compound & functional & remark & reaction threshold energy from thermochemistry at 0 K [eV] \\
\hline
S⁻ formation from gaseous TaS2 by electron-induced ion-pair dissociation, leaving TaS⁺ & PBE0-D3(BJ)//ωB97X-D3(BJ) & not checked against measurements; a ground state's spin is unsure & 10.71 \\